optB88-vdW gives the Nb-Co-Ir compound Nb10CoIr (C2/m) (remark: doubtful: it includes the strain energy of another functional's geometry) an energy of mixing from Nb5Ir and Nb5Co in the Cmmm structure of -1.447 meV/atom.